Crystal & Symmetry & Case & Method & Remark & Specific surface energy [J m-2] \\
\hline
Au2Cu2SnBi & I4mm & (100) surface, 8.4 Å film & HSE06 & doubtful: it includes the strain energy of another functional's geometry & 0.75 \\
Rh4InSe8 (001) & No. 216 & t_film = 10.5 Å & BEEF-vdW & doubtful: it includes the strain energy of another functional's geometry & 0.34 \\
Sr3Ga4 & Immm & (100) surface, 10.7 Å film & PBEsol & - & 0.86 \\
MnAl (101) & No. 123 & t_film = 12.8 Å & PET-OMat-S (machine-learned potential) & - & 1.67 \\
NaO2Cl & C2/c & (100) surface, 5.8 Å film & r2SCAN+rVV10 & - & 0.33 \\
Co2Ag3Cu (11-20) & No. 156 & t_film = 5.4 Å & SevenNet-0 (machine-learned potential) & - & 1.19 \\
Sc5Ru4Pt (101) & No. 123 & t_film = 12.5 Å & PET-OMat-S (machine-learned potential) & - & 1.97 \\
Fe5Pt3Pd2 (101) & No. 123 & t_film = 10.6 Å & HSE06 & doubtful: it includes the strain energy of another functional's geometry & 1.81 \\
B5P2AsSb2 (100) & No. 5 & t_film = 15.3 Å & HISS & doubtful: it includes the strain energy of another functional's geometry & 2.19 \\
Cd3Zn2S2Te3 (11-20) & No. 160 & t_film = 6.4 Å & GAM & doubtful: it includes the strain energy of another functional's geometry & 0.15 \\
KSnH (100) & No. 40 & t_film = 11.7 Å & HSE06 & - & 0.43 \\
Sc2TiZn6 & P6/mmm & (10-10) surface, 19.2 Å film & r2SCAN & - & 1.64 \\
RbNaS (100) & No. 129 & t_film = 9.3 Å & PBEsol & - & 0.37 \\
Ca2AgN & Cmcm & (001) surface, 9.8 Å film & PET-OMAD-S (machine-learned potential) & - & 0.58 \\
Y5Sc4In4 (101) & No. 87 & t_film = 8.8 Å & r2SCAN+D3(BJ) & - & 1.41 \\
LaYBC2 (100) & No. 107 & t_film = 5.6 Å & r2SCAN+SOC & doubtful: the cell's symmetry or starting geometry may have kept it from a lower structure & 1.65 \\
L12 YbIn3 (111) & - & t_film = 7.9 Å & HISS & doubtful: it includes the strain energy of another functional's geometry & 0.68 \\
RbGaP (010) & No. 12 & t_film = 7.9 Å & HSE06 & - & 0.35 \\
Hf2VZn (110) & No. 123 & t_film = 6.9 Å & PET-OMat-S (machine-learned potential) & - & 1.70 \\
V2RhGa (100) & No. 139 & t_film = 8.2 Å & PET-OMat-S (machine-learned potential) & - & 2.01 \\
Zr3Ti2Ag (110) & No. 123 & t_film = 4.3 Å & r2SCAN & - & 1.50 \\
Cs2VOF5 (100) & No. 107 & t_film = 12.4 Å & PET-OMAD-S (machine-learned potential) & - & 0.11 \\
Zr4CN3 (10-10) & No. 164 & t_film = 13.8 Å & PET-MAD-S 1.6 (machine-learned potential) & - & 2.40 \\
AgHg2AlSe4 (100) & No. 121 & t_film = 12.0 Å & rMS-RPBEl & doubtful: it includes the strain energy of another functional's geometry & 0.09 \\